First-principles data

Q: What does r2SCAN meta-GGA give for Pd5PtAu2 (#55)?
A: The E_form is -0.04 eV per atom.

Q: What does r2SCAN meta-GGA give for Mn3Ir4Ga (#47)?
A: The E_form is -0.45 eV per atom.

Task: estimate the r2SCAN+U result for Sr2Y4Cu2Fe2O13 (#15).
Answer: E_form -2.81 eV per atom

Task: estimate the r2SCAN meta-GGA result for ordered Cs0.25Li0.75NO3 (#155).
Answer: E_form -0.97 eV per atom

Task: estimate the r2SCAN+rVV10 result for BaInSn2Br8 (P2/m).
Answer: E_form -1.17 eV per atom

Task: estimate the r2SCAN+rVV10 result for ordered LiSr0.5Ca0.5Sb (#164).
Answer: E_form -1.11 eV per atom

Task: estimate the r2SCAN meta-GGA result for Ti6CuP2 (#189).
Answer: E_form -0.77 eV per atom

Q: What does r2SCAN meta-GGA give for Na3Sr2OsO6 (#12)?
A: The E_form is -2.04 eV per atom.

Task: estimate the r2SCAN+rVV10 result for KBiCdCl6 (P-31c).
Answer: E_form -1.54 eV per atom

Task: estimate the r2SCAN meta-GGA result for La5AlSi2O13 (Pm).
Answer: E_form -3.60 eV per atom

Q: What does r2SCAN+rVV10 give for KAgHgBr6 (#1)?
A: The E_form is -0.69 eV per atom.

Q: What does r2SCAN+rVV10 give for LaPuH2I4 (#187)?
A: The E_form is -1.36 eV per atom.

Task: estimate the r2SCAN+U+rVV10 result for NiMnI6 (C2/m).
Answer: E_form -0.28 eV per atom

Q: What does r2SCAN meta-GGA give for Y2Rh3CuGe4 (#115)?
A: The E_form is -0.77 eV per atom.

Q: What does r2SCAN+U give for Fe3(SO4)4·2H2O (P21/c)?
A: The E_form is -1.51 eV per atom.

Task: estimate the r2SCAN meta-GGA result for AgIn12Sn6 (#148).
Answer: E_form 0.09 eV per atom